compound & case & functional & remark & result \\
\hline
SiF3CH3 adsorbate on Mo5Si3(110), Si-terminated & - & optB88-vdW//rev-vdW-DF2 & the same calculation in rev-vdW-DF2 missed its lab check on binding energies & ΔG_ads (harmonic approximation, 200 °C, 10 Pa) 0.73 eV; ΔG_ads (harmonic approximation, 300 °C, 10 Pa) 0.95 eV; ΔG_ads (harmonic approximation, 400 °C, 10 Pa) 1.17 eV \\
GaP & hydrogen interstitial defect neighboring an oxygen atom occupying a phosphorus lattice site, charge +1, spin 1/2, about Cs symmetry, nucleus: Ga with 4 P at 2.36 Å, 3.74 Å from the atom with the most spin & PBEsol on HSE06 geometries & this charge is never the stable one; the isotropic part lacks core polarization & gallium-69 contact hyperfine constant 75.0 MHz; axial hyperfine coupling constant b of ⁶⁹Ga (with A∥ = a + 2b) 4.52 MHz \\
bare Ta(110) & ordered monolayer of the phosphonic acid C11H26NO3P (R-PO(OH)2 → RPO3H* + ½ H2, R = 11-aminoundecyl), 3.72 molecules per nm², 2 per cell & rev-vdW-DF2 & - & number of gauche dihedrals in the tail chains 0 per cell; mean number of surface anchoring bonds 3 per molecule; average adsorbate–substrate bond length d(O–Ta) 2.23 Å \\
Si(100)(2×1) with two H atoms per dimer (one on each Si) & etch step (*Si)2(*SiH)SiH + OH(g) → (*Si)2(*SiH)Si• + H2O(g) (OH• taking H), 1.18 nm² surface cell & HSE06-D3(BJ)//r2SCAN+rVV10 with a CCSD(T) cluster correction & not checked against measurements & relative energy of the separated products (separated reactants = 0) -1.76 eV; ΔE (separated reactants → adsorbed products) -1.96 eV; desorption energy E_des of the volatile product 0.20 eV \\
bcc Mo(110) / 4 atomic planes of CsCl-type NiAl(110) / bcc Mo(110) junction & stacking sequence from the bottom, 6:4:6 surface-cell match, coherency strain at most 3.1%, relative azimuthal rotation of close-packed rows between neighbours 16° then 16° & DFT (PBEsol) & the same calculation in r2SCAN missed its lab check; an idealized interface & W_a of the upper Mo/NiAl interface 3.88 J/m² \\
isolated Ir atom dissolved in compacted a-SiO2 & in the +2 charge state, mean over the most stable site of each cell & r2SCAN meta-GGA & this method missed its lab check; the glass is a bond-switching model & distance between Ir and the closest atom 2.08 Å \\
amorphous oxide of In and Zn in the atomic ratio 5:1 & O atom (bonded to 4 In and 1 Zn; 3.52 Å from the defect) at an O vacancy holding two H (charge 0; as two H on metals; the missing O was bonded to 2 In and 1 Zn; nearest metals Zn at 1.9 Å, In at 2.2 Å, In at 2.4 Å, Zn at 3.2 Å and In at 3.4 Å) & r2SCAN meta-GGA & such values missed their lab check; a learned potential made the glass; the structure isn't a minimum in HSE06 & ¹⁷O quadrupole coupling constant (C_Q) -1.81 MHz; EFG tensor asymmetry 0.08 \\
wet chemical oxidation of the In-As bond in InAs (cluster model In(OH)2(H2O)-AsH2) by aqueous H2O2 & 2 additional explicit water molecules, 1 M etchant, stepwise oxidation & ωB97M-V/SMD//B3LYP-D4 & this method missed its lab check; probably too high, as this functional overestimates saddles with a long O-O bond; includes the metal's uptake of water; the metal may hold too few waters & electronic energy of transition state 2 with respect to the isolated reactants, As-O formation, In-As cleavage, O-O cleavage and H transfer 62.7 kJ/mol \\
Br-substituted a-HfO2 that started with 6.7 OH per nm², with 6.7 Br per nm² replacing OH & recoil ejection of HfBr2 from the surface, E_recoil = 11.31 eV applied to HfBr2 as a whole along the outward surface normal, 2 Hf-O and 1 Hf-Br surface bonds, Hf 2.07 Å below the topmost atom, 1.19 nm² cell, 0 K, single trajectory, desorbing fragment = kicked atoms and any ligands dragged along, minus those lost & r2SCAN molecular dynamics & may be off, as the trajectory didn't conserve energy well; a learned potential made the glass & peak binding force on the escaping fragment 5.24 eV/Å; rise of the departing fragment at the peak restoring force 1.76 Å \\
bare h-La2O3(0001) & band of the antisymmetric Si-C stretch of CH3 bonded to Si (mixed with the rock of CH3 bonded to Si; 2 modes per cell) at the reacting site after the step SiMe3(NMe2) → SiMe3* + NMe2*, cell area 1.2 nm² & rev-vdW-DF2 & such values missed their lab check in r2SCAN+rVV10; the product may have lower forms & intensity-weighted average harmonic wavenumber 662 cm⁻¹ \\
(0001)-oriented α-Al2O3 with a hydroxylated surface, 15.3 bridge-bonded OH per nm² & reaction O-H* + Sb(OEt)3 → O-Sb(OEt)2* + EtOH (first ligand exchange), 1.37 nm² surface cell & r2SCAN+rVV10 & not checked against measurements & E_ads of the unreacted molecule (negative = bound) -1.28 eV; reaction energy after desorption of the gaseous product, relative to the separated reactants -0.59 eV; best-site reaction energy including product desorption, from separated reactants to separated products (best of the sites found) -0.97 eV; ΔE_rxn from the separated reactants to the adsorbed products, prior to desorption -0.62 eV; desorption energy of the gas-phase product 0.03 eV \\
reaction HfCp2(NH)* + H* → HfCp(NH)* + CpH* on Hf/N-terminated HfN(100) & - & rev-vdW-DF2 & this method missed its lab check; an adsorbate's ring lies on the surface, and has nearly left its metal; the saddle is only one stage's, and another may be higher; the barrier may be far too high, as the path may not begin at the reactant's lowest pose; DFT didn't follow the whole path & energy barrier measured from the isolated adsorbed reactants 1.94 eV \\
Nb(110) at a terrace loading of 7.3 F/nm² & etch step *NbOF + *F → NbOF2(g) (the Nb is an adatom, and takes F from the terrace), 1.23 nm² surface cell & r2SCAN+rVV10 & a structure isn't fully relaxed; its electronic state is in doubt & Nb-F separation at the saddle point (bond formed in the reaction) 2.10 Å; lower limit of the imaginary vibrational frequency at the transition state 93 cm⁻¹ \\
co-substituted layered hexagonal AlN (no buckling allowed) with Si at a cation fraction of 8.33% and C at an anion fraction of 8.33% & unstressed, disorder represented by a single Al44Si4C4N44 quasirandom cell & HSE06 on r2SCAN+rVV10 geometries & not checked against measurements & valence-band maximum relative to that of the wurtzite phase, aligned at the anions 0.73 eV; CBM relative to wurtzite CBM (aligned at the anions) 0.18 eV \\
aqueous conversion of [WO3(C3H4O3)]²⁻ (distorted trigonal bipyramidal, singlet, ligand bound by 1 alcohol O and 1 carboxyl O) to [WO2(C3H4O3)(OH)2]²⁻ (octahedral, singlet, ligand bound by 1 alcohol O and 1 carboxyl O) & balanced by liquid water; ligand, in any protonation state: L-lactate & LC-ωPBE-D3(BJ)/SMD//B3LYP-D4 with no outer waters & not checked against measurements & standard Gibbs free energy change at 25 °C 14.5 kJ/mol \\
reaction Ru(cymene)(chd)* → Ru(cymene)* + chd* on Ru(10-15) precovered with 5.9 CO per nm² & 1.69 nm² cell, chd: 1,3-cyclohexadiene, cymene: p-cymene & r2SCAN+rVV10//rev-vdW-DF2 & the same calculation in rev-vdW-DF2 missed its lab check on clean surfaces' barriers; an adsorbate's ring lies on the surface, and has nearly left its metal & E_a from the adsorbed reactant 0.66 eV \\